Calculated properties

Crystal & System & Theory & Remark & Result \\
\hline
non-crystalline In–Ga–Zn oxide with [In]:[Ga]:[Zn] = 2:2:1 & O atom (bonded to 2 In and 1 Ga; 3.60 Å from the defect) at interstitial H (charge +1; as a hydroxyl; nearest metals Zn at 2.3 Å, Zn at 2.5 Å, In at 2.7 Å, Ga at 2.9 Å and Ga at 3.0 Å) & r²SCAN & such values missed their lab check; a learned potential made the glass; includes a lasting rearrangement of the glass & nuclear quadrupole coupling constant C_Q of ¹⁷O 3.51 MHz; electric field gradient asymmetry parameter 0.66 \\
non-crystalline In–Ga–Zn oxide with [In]:[Ga]:[Zn] = 2:1:2 & O atom (bonded to 1 In, 1 Ga and 1 Zn; 2.74 Å from the defect) at interstitial H (charge +1; as a hydroxyl; nearest metals Ga at 2.3 Å, Zn at 2.4 Å, Ga at 2.5 Å, Ga at 2.9 Å and In at 3.3 Å) & LAK on r2SCAN geometries & such values missed their lab check; a learned potential made the glass; includes a lasting rearrangement of the glass & nuclear quadrupole coupling constant C_Q of ¹⁷O 4.22 MHz \\